Calculated properties

Compound, Space group, Case, Functional, Remark, Result, measured
Mo2WS6, No. 8, -, PW91, doubtful: it includes the strain energy of another functional's geometry, heat of formation -0.9 eV per atom, -
Cd2PCl, No. 160, -, r²SCAN+D4, -, heat of formation -0.5 eV per atom, -
Mo2W2S5Se3, No. 156, "niobium replacing tungsten (Nb_W) (site 1 of 2), 1 in 6", PBE+D3(BJ), doubtful, total spin magnetic moment of the cell 0.252 μB; maximum atom-resolved spin moment 0.050 μB, -
Ga2SeS, No. 164, "sheet, 1 layer", PBE+D3(BJ), -, heat of formation -0.6 eV per atom, -
β-Nb2N, P-31m, "(10-10) surface, 4.6 Å film", DFT-PBEsol, -, surface formation energy 2.9 J m-2, -
ZnHgTe2, No. 156, -, PBE+D3, doubtful: it includes the strain energy of another functional's geometry, heat of formation -0.2 eV per atom, -
HfAlN2F, No. 187, "zinc replacing aluminum (Zn_Al), 25% Zn", DFT-r2SCAN, -, calculated largest Eg near the Fermi energy 2.046 eV; calculated energy separation between the highest filled and lowest empty states 0.000 eV, -
Zr3C2N, No. 182, -, DFT-PBEsol, -, mass density 6.950 g/cm3; mean nearest-neighbor separation 2.311 Å; a 5.617 Å; c-axis lattice parameter 5.451 Å; average distance from N to its 6 nearest neighbors 2.305 Å; average distance from C to its 6 nearest neighbors 2.321 Å, -
alpha-Si3N4, -, -, DFT-r2SCAN, -, a 7.751 Å; c-axis lattice parameter 5.618 Å, "a = 7.8 Å (α, hexagonal)"
chalcopyrite InCuSe2, -, "titanium replacing indium (Ti_In), 1 in 8", DFT-r2SCAN, -, calculated largest Eg near the Fermi energy 0.211 eV; calculated energy separation between the highest filled and lowest empty states 0.000 eV, "undoped InCuSe2 (chalcopyrite, I-42d): band gap = 1.04 eV (300 K)"
Al2InBSb4, No. 160, -, SevenNet-0 (machine-learned potential), -, atomic volume 28 Å³ per atom, -
InAgCs2Br5Cl, No. 107, -, DFT-PBEsol, -, highest Γ-point phonon frequency of the simulation cell 223.3 cm-1, -
CuBa(10-10) surface, No. 194, 7.7 Å film, PBE+D3(BJ), doubtful: it includes the strain energy of another functional's geometry, surface formation energy 0.7 J m-2, -
Si2SeS3, C2, -, DFT-PBE, -, electron effective mass m* 0.54 m0, -
orthorhombic SiS2, -, "arsenic replacing sulfur (As_S), 1 in 24", PBE+D3(BJ), -, total spin magnetic moment of the cell 1.001 μB; maximum atom-resolved spin moment 0.339 μB, -
PdPtGe2, No. 31, "neutral vacancy on the platinum sublattice (V_Pt), 32-atom cell, from the pure elements", PET-MAD-S 1.6 (machine-learned potential), -, energy of formation 1.7 eV, -